compound; symmetry; system; theory; remark; result
rock-salt InN; Fm-3m; -; r2SCAN meta-GGA; -; "shear modulus (Hill average) 109.3 GPa; Young's modulus (Hill average) 274.0 GPa; elastic constant C11 346.7 GPa; elastic constant C12 77.85 GPa; elastic constant C13 132.0 GPa; elastic constant C33 293.6 GPa"
Ir3Pd5; Cmmm, no. 65; -; PET-MAD-S 1.6 (machine-learned potential); -; "shear modulus (Hill average) 93.85 GPa; Young's modulus (Hill average) 247.7 GPa; energy relative to the P4/mmm structure 12.35 meV/atom; Poisson's ratio (Hill average) 0.320; longitudinal speed of sound in a polycrystal 4.731 km/s; transverse speed of sound in a polycrystal 2.437 km/s"
Ge2InO7Sc; C2, no. 5; -; MACE-MPA-0+D3(BJ) (machine-learned potential); -; "shear modulus (Hill average) 48.79 GPa; Young's modulus (Hill average) 130.9 GPa; Poisson's ratio (Hill average) 0.342; longitudinal speed of sound in a polycrystal 6.459 km/s; transverse speed of sound in a polycrystal 3.168 km/s; elastic Debye temperature 451.1 K"
Cu7Ru2; Immm, no. 71; -; MACE-MPA-0 (machine-learned potential); -; "shear modulus (Hill average) 56.89 GPa; Young's modulus (Hill average) 151.6 GPa; Poisson's ratio (Hill average) 0.332; longitudinal speed of sound in a polycrystal 4.884 km/s; transverse speed of sound in a polycrystal 2.448 km/s; elastic Debye temperature 351.6 K"
MoRh2TaTi2; P4mm, no. 99; at the lattice parameters of Ti2TaMoCu2; PET-OMat-S (machine-learned potential); -; "shear modulus (Hill average) 47.57 GPa; Young's modulus (Hill average) 132.5 GPa; elastic constant C11 233.0 GPa; elastic constant C12 176.4 GPa; elastic constant C13 190.3 GPa; elastic constant C33 301.8 GPa"
Ca3NdPd4; P4/mmm, no. 123; -; MACE-MPA-0 (machine-learned potential); -; "shear modulus (Hill average) 22.93 GPa; Young's modulus (Hill average) 60.73 GPa; elastic constant C11 86.30 GPa; elastic constant C12 44.37 GPa; elastic constant C13 42.32 GPa; elastic constant C33 87.52 GPa"
NOV6; R-3, no. 148; -; PET-OMat-S (machine-learned potential); doubtful: the cell is unstable against strain in DFT; "shear modulus (Hill average) 51.48 GPa; Young's modulus (Hill average) 124.1 GPa; elastic constant C11 150.0 GPa; elastic constant C12 47.67 GPa; elastic constant C13 23.16 GPa; elastic constant C33 146.7 GPa"
La3In3ZrTe8; R-3m; -; PET-OMAD-S (machine-learned potential); -; "shear modulus (Hill average) 13.05 GPa; Young's modulus (Hill average) 33.10 GPa; elastic constant C11 40.29 GPa; elastic constant C12 12.72 GPa; elastic constant C13 18.57 GPa; elastic constant C33 33.58 GPa"